Computed values

r2SCAN+rVV10 run on Pu₂YTl₃Se₆ (space group C2/m) finished: theoretical band gap E_g = 0.84 eV